[DFT (PBEsol)] rhombohedral PdRuSi4 (space group R-3m, no. 166), Al at the Si position (4-fold site), x_Al = 6.25%: electronic DOS in a window of about ±0.4 eV centered on the Fermi energy = 0.405 states/eV per atom
[WC] tetragonal Ag2PtY (100) (space group I4/mmm, no. 139), 4.0 Å thick film: WF = 2.99 eV
[HLE17] CsNdS2 (space group R-3m), (11-20) surface, 4.2 Å film: magnetic moment per atom = 0.75 μ_B/atom
[HSE06 hybrid DFT] PdPb2 (space group I4/mcm), (100) surface, 10.3 Å film (remark: doubtful: it includes the strain energy of another functional's geometry): surface energy σ = 0.55 J/m²
[DFT (PBEsol)] monoclinic NbTaP2 (space group C2, no. 5): calculated ε(lowest unoccupied) − ε(highest occupied) = 0.000 eV
[r2SCAN meta-GGA] BaRhPdBi2 (space group P21/m) (remark: doubtful: it includes the strain energy of another functional's geometry): ΔH_f = -0.61 eV/atom
[DFT-LDA] rhombohedral GeSb2Se4 (space group R3m, no. 160): volume per atom = 24.3 A^3/atom
[DFT-LDA] SC16 GaAs (space group Pa-3), Pb substituting for Ga, 1 in 16 (remark: doubtful: it includes the strain energy of another functional's geometry): substitution energy = 1.21 eV
[PBEsol+U] cubic TaFeRa2O6 (space group Fm-3m, no. 225) (remark: not the ground state): largest on-site spin moment = 4.255 μ_B
[SG4] Nb2Sn3S7Se3 (space group Cm), sheet, 2 layers: EA = 5.39 eV
[WC] tetragonal YBaB12 (space group P4/mmm, no. 123), neutral B-site vacancy (site 1 of 3), 28-site supercell: electronic DOS in a window of about ±0.4 eV centered on the Fermi energy = 0.181 states/eV per atom
[r2SCAN meta-GGA] Al2FeMn, film, in (110) orientation,, ~8 Å thick, outermost Al replaced by Ti (remark: doubtful): electronic DOS in a window of about ±0.2 eV centered on the Fermi energy = 0.824 states/eV per atom, spin polarization near the Fermi level = -36.15 %, largest on-site spin moment = 3.319 μ_B
[r2SCAN meta-GGA] SrAg2Al2 (space group I4/mmm), (100) surface, 4.3 Å film: mean nearest-neighbor separation = 2.723 angstrom, slab thickness between the outermost nuclei = 2.406 angstrom, minimum interatomic distance = 2.558 angstrom
[r2SCAN+SOC] orthorhombic AuRh2La2 (110) (space group Cmmm, no. 65), 3.8 Å thick film: electronic DOS in a window of about ±0.2 eV centered on the Fermi energy = 0.646 states/eV per atom
[AM05] trigonal Ag3Pd2Mg4 (10-10) (space group P-3m1, no. 164), 7.8 Å thick film (remark: doubtful): electronic DOS in a window of about ±0.2 eV centered on the Fermi energy = 0.346 states/eV per atom
[DFT (PBEsol)] hcp Hf (space group P63/mmc): electronic DOS in a window of about ±0.4 eV centered on the Fermi energy = 0.973 states/eV per atom